Calculated properties

Compound; System; Functional; Remark; Result
a-InGaZnO4 cooled at a rate of 3 × 10¹² K/s; Ga atom (bonded to 5 O at 1.88 to 2.08 Å), sample 1, generated by quenching, no defect introduced; HSE06 on r2SCAN geometries; "such values missed their lab check; a learned potential made the glass"; ⁷¹Ga QCC (C_Q) -9.2 MHz
amorphous indium gallium oxide with an atomic In:Ga ratio of 3:1; "Ga atom (bonded to 5 O; 3.12 Å from the defect) at an O vacancy (charge +2; the missing O was bonded to 3 In and 1 Ga; nearest metals In at 2.2 Å, Ga at 2.3 Å, In at 2.3 Å, In at 2.8 Å and Ga at 3.1 Å)"; r2SCAN meta-GGA; "not checked against measurements; a learned potential made the glass; without the cell's charged background, about 0.2 eV higher per unit of positive charge; with the core hole its sign may differ"; "ΔEB(Ga 1s, initial state) with respect to the pristine-film Ga average 0.27 eV; ΔEB(Ga 1s, initial state) with respect to the same site in the defect-free cell -0.01 eV"
amorphous indium zinc oxide with an atomic In:Zn ratio of 1:1; O atom (bonded to 4 In and 1 Zn at 2.00 to 2.62 Å), sample 3, generated by quenching, no defect introduced; HSE06 on r2SCAN geometries; "such values missed their lab check; a learned potential made the glass"; ¹⁷O quadrupole coupling C_Q (eQV_zz/h) 3.55 MHz
Mo(110) with adsorbed Si(CH3)3(N(CH3)2); -; r2SCAN+rVV10//rev-vdW-DF2; the same calculation in rev-vdW-DF2 missed its lab check on binding energies; "harmonic-oscillator adsorption free energy at 10 Pa, 200 °C 0.07 eV; harmonic-oscillator adsorption free energy at 10 Pa, 300 °C 0.36 eV; harmonic-oscillator adsorption free energy at 10 Pa, 400 °C 0.65 eV"
Σ77 (645)[11-2] symmetric tilt grain boundary in CsCl-type NiAl; -; r2SCAN meta-GGA; a lower structure may exist; "minimum Al–Al separation 2.69 Å; closest Al-Ni approach 2.27 Å; minimum Ni–Ni separation 2.34 Å"
Mo(CO)6 on an amorphous SiO2 surface with an Si-CH3 density of 4.1 nm⁻²; associative (non-dissociative) adsorption at 0.69 nm⁻²; r2SCAN+rVV10; one small patch, and a learned potential made the glass; "substrate deformation energy E_def,sub 0.01 eV; deformation energy of the adsorbate 0.01 eV; interaction energy (E_int) of the distorted fragments, adsorbate and surface -0.57 eV; nonlocal dispersion contribution to the adsorption energy -0.39 eV"
Si(100)-(2×1), with one H on each dimer atom; "reaction RuCpEt(CO)2 → Ru(C5H5)(CO)2* + Et* (opening one of the surface's Si-Si bonds; RuCpEt(CO)2 = dicarbonyl(cyclopentadienyl)(ethyl)ruthenium), 1.18 nm² cell"; optB88-vdW//r2SCAN+rVV10; not checked against measurements; reaction energy from the separated reactants to the adsorbed products -1.44 eV
polar orthorhombic (Pca21) ZrO2 with Ti on 6.25% of the cation sites; (111) film at +1% biaxial strain, one quasi-random Zr30Ti2O64 cell; r2SCAN meta-GGA; not checked against measurements; "mean static dielectric constant at fixed strain 29.2; static relative permittivity εr along the film normal at constant strain 29.1; one third of the trace of the optical dielectric tensor 5.11; clamped static relative permittivity along a (long axis) 23.1; strain-clamped static dielectric constant εbb 31.6; static relative permittivity εr along the polar c-axis at constant strain 32.9"